Within r2SCAN on HSE06 geometries, F on N's site next to Mn on Ga's site in wurtzite GaN (P63mc) (charge -1, spin 5/2, about C1 symmetry, nucleus: Ga with 4 N at 1.91 to 1.96 Å, 3.19 Å from the atom with the most spin) (remark: the isotropic part lacks core polarization; in a test radical the isotropic part was over 25% off the all-electron value) is found to have an isotropic ⁶⁹Ga hyperfine coupling a of 11.9 MHz and an axial ⁶⁹Ga hyperfine coupling b (A∥ = a + 2b) of 0.71 MHz.
Within DFT-HSE06, the Si_Ga–Li_Ga complex in β-gallium sesquioxide (charge 0, spin 1/2, on the Ga site with 4 O at a mean 1.84 Å and the Ga site with 4 O at a mean 1.84 Å, about C1 symmetry, nucleus: Ga with 4 O at 1.83 to 1.87 Å, 3.34 Å from the atom with the most spin) (remark: the isotropic part lacks core polarization) is found to have an isotropic ⁶⁹Ga hyperfine coupling a of -14.6 MHz and an axial ⁶⁹Ga hyperfine coupling b (A∥ = a + 2b) of 0.48 MHz.
Ga on As's site next to Ga on As's site in zinc-blende GaAs (F-43m) (charge 0, spin 1, about Cs symmetry, nucleus: Ga with 3 As at 2.44 to 2.52 Å and 1 Ga at 2.56 Å, 2.56 Å from the atom with the most spin, mean of 2 alike) was studied in r2SCAN on HSE06 geometries (remark: the ground state is unsure; the isotropic part lacks core polarization; in a test radical the isotropic part was over 25% off the all-electron value), where its isotropic ⁶⁹Ga hyperfine coupling a equals 23.1 MHz and its axial ⁶⁹Ga hyperfine coupling b (A∥ = a + 2b) equals 3.69 MHz.